First-principles data

crystal  space group  case  functional  remark  result
Ta4HfC4P  I4/mmm  -  LDA  -  density of states within about 0.2 eV of the Fermi energy 0.340 states/eV per atom
Mn2LaBaS5  P4/mmm  -  r2SCAN  -  density of states within about 0.2 eV of the Fermi energy 0.157 states/eV per atom; spin polarization ratio near the Fermi energy 78.52 %; maximum site-projected spin moment 3.941 μB
AlCoSc2  P4/mmm  -  MGGAC  -  density of states within about 0.2 eV of the Fermi energy 0.423 states/eV per atom; Fermi-surface average of vF 4.531 10⁵ m/s; spin polarization ratio near the Fermi energy 12.12 %; maximum site-projected spin moment 1.443 μB
IrRhSrGe2  I-4m2  +1.5% equibiaxial strain in (110), other strain components zero  HSE06  -  density of states within about 0.2 eV of the Fermi energy 0.191 states/eV per atom
SnTaTi2  P4_2/mmc  -1% (001) biaxial strain  HSE06  -  density of states within about 0.2 eV of the Fermi energy 1.315 states/eV per atom; strain energy 3.029 meV per atom; average in-plane stress (tensile positive) -2.676 GPa
NbTaVN3  P3m1  under 12 GPa pressure  r2SCAN  -  density of states within about 0.2 eV of the Fermi energy 0.563 states/eV per atom
Sn3Au3AgIn2  P3m1  shear strain of +4.5% between the [11-20] and [0001] directions  HSE06  doubtful  density of states within about 0.2 eV of the Fermi energy 0.268 states/eV per atom
HfNi3  Pmmn  -  r²SCAN+rVV10  -  density of states within about 0.2 eV of the Fermi energy 0.434 states/eV per atom
Y2ScIrIn3Sn2  Amm2  -  vdW-DF  -  density of states within about 0.2 eV of the Fermi energy 0.301 states/eV per atom
simple cubic silicon  -  +0.75% (001) biaxial strain  AM05  -  density of states within about 0.2 eV of the Fermi energy 0.422 states/eV per atom; Fermi-surface average of vF 13.28 10⁵ m/s
Ge6Si3C  R3m  +2.4% (0001) biaxial strain  vdW-DF  -  density of states within about 0.2 eV of the Fermi energy 0.064 states/eV per atom
Al4Pt2CoTa  P4/mmm  -  PBEsol  -  density of states within about 0.2 eV of the Fermi energy 0.476 states/eV per atom; spin polarization ratio near the Fermi energy -5.59 %; maximum site-projected spin moment 0.582 μB; E_MAE (easy axis > 0) -0.023 meV per atom; magnetocrystalline anisotropy constant K (K > 0 for an easy axis) -0.263 MJ/m³; M_orb for the most magnetic atomic species 0.018 μB
AlNi2  I4/mcm  -  BLYP  -  density of states within about 0.2 eV of the Fermi energy 0.625 states/eV per atom
Nb3W2Mo3  Immm  -2% biaxial strain in the (001) plane  HSE06  -  density of states within about 0.2 eV of the Fermi energy 0.412 states/eV per atom; strain energy 18.91 meV per atom; average in-plane stress (tensile positive) -9.584 GPa
1T-molybdenum disulfide  -  under 2 GPa pressure  r²SCAN+rVV10  -  density of states within about 0.2 eV of the Fermi energy 0.413 states/eV per atom; Fermi-surface average of vF 4.062 10⁵ m/s
Sc2KCl6  P-31m  -  optPBE-vdW  -  density of states within about 0.2 eV of the Fermi energy 1.082 states/eV per atom